Simulation summary

Q: What does rev-vdW-DF2 with HSE06 band edges give for an interstitial F atom (F_i) in Al2MgO4 spinel in Fd-3m (with the pure elements as reservoirs) (remark: a lower state may be missing; not checked against measurements)?
A: The formation energy with Fermi level in mid gap is 0.42 eV and the most stable charge with Fermi level in mid gap is -1 e.

Q: What does rev-vdW-DF2 with HSE06 band edges give for a Te substitutional (Te_Ge) in diamond-cubic Ge in Fd-3m (with the pure elements as reservoirs) (remark: an unsure finite-size correction; not checked against measurements)?
A: The formation energy with Fermi level in mid gap is 1.80 eV and the most stable charge with Fermi level in mid gap is 2 e.